{"formula": "Nb1 O6 Sr2 Tl1", "sg": "P21/c", "xc": "r2SCAN", "nearest neighbours (Nb–O) [Å]": 1.99, "nearest neighbours (Tl–O) [Å]": 2.24, "nearest neighbours (Sr–O) [Å]": 2.49}
{"formula": "Ra2LuNpO6", "sg": "Fm-3m", "xc": "r2SCAN", "nearest neighbours (Np–O) [Å]": 2.15, "nearest neighbours (Lu–O) [Å]": 2.21, "nearest neighbours (Ra–O) [Å]": 3.08}
{"formula": "Li2MnScS4", "sg": "P2/m", "xc": "r2SCAN", "nearest neighbours (Mn–S) [Å]": 2.43, "nearest neighbours (Sc–S) [Å]": 2.54, "nearest neighbours (Li–S) [Å]": 2.57}
{"formula": "CsAs2Te", "sg": "P21/m", "xc": "r2SCAN+rVV10", "nearest neighbours (As–As) [Å]": 2.45, "nearest neighbours (As–Te) [Å]": 2.57, "nearest neighbours (Cs–As) [Å]": 3.66}
{"formula": "Ag3 Au3 Mg2", "sg": "Immm", "xc": "r2SCAN", "nearest neighbours (Mg–Au) [Å]": 2.77, "nearest neighbours (Ag–Ag) [Å]": 2.83, "nearest neighbours (Ag–Au) [Å]": 2.83}
{"formula": "Au5 Sr7", "sg": "C2/m", "xc": "r2SCAN", "nearest neighbours (Sr–Au) [Å]": 3.11}
{"formula": "CsTlNiBr6", "sg": "P312", "xc": "r2SCAN+U+rVV10", "nearest neighbours (Ni–Br) [Å]": 2.57, "nearest neighbours (Tl–Br) [Å]": 2.76, "nearest neighbours (Cs–Br) [Å]": 3.56}
{"formula": "Ag2 Ge1 S2 Se2 Sr1", "sg": "C2", "xc": "r2SCAN", "nearest neighbours (Ge–S) [Å]": 2.22, "nearest neighbours (Ge–Se) [Å]": 2.36, "nearest neighbours (Ag–S) [Å]": 2.53, "nearest neighbours (Ag–Se) [Å]": 2.57, "nearest neighbours (Sr–S) [Å]": 3.16}
{"formula": "Cu1 Pd1 Ti4", "sg": "P4/mmm", "xc": "r2SCAN", "nearest neighbours (Ti–Cu) [Å]": 2.69, "nearest neighbours (Ti–Pd) [Å]": 2.78}
{"formula": "ZrVCu", "sg": "Amm2", "xc": "r2SCAN", "nearest neighbours (V–V) [Å]": 2.48, "nearest neighbours (Cu–Cu) [Å]": 2.51, "nearest neighbours (V–Cu) [Å]": 2.52, "nearest neighbours (Zr–Cu) [Å]": 2.92, "nearest neighbours (Zr–V) [Å]": 2.95}
{"formula": "Al1 Fe1 O4 Sr1", "sg": "I-4", "xc": "r2SCAN+U", "nearest neighbours (Al–O) [Å]": 1.77, "nearest neighbours (Fe–O) [Å]": 1.87, "nearest neighbours (Sr–O) [Å]": 2.53}
{"formula": "NbPt6Zn", "sg": "P4/mmm", "xc": "r2SCAN", "nearest neighbours (Nb–Pt) [Å]": 2.76, "nearest neighbours (Pt–Pt) [Å]": 2.76, "nearest neighbours (Pt–Zn) [Å]": 2.78}